First-principles data

Within rev-vdW-DF2//r²SCAN+rVV10, the reaction O-BCl2* + N2H4 → O-BCl(NHNH2)* + HCl (co-reactant's ligand exchange; following O-H* + BCl3 → O-BCl2* + HCl; the grafted B is bonded to one O of the surface) on α-cristobalite SiO2(101) surface with 4.9 single silanol groups/nm² (periodic cell with a 1.63 nm² cross section) (remark: not checked against measurements) is found to have a reactant adsorption energy (negative if bound) of -1.67 eV, an E(separated products) − E(separated reactants) of -0.32 eV and a reaction energy at the best site found, after byproduct desorption and relative to the separated reactants of -0.76 eV.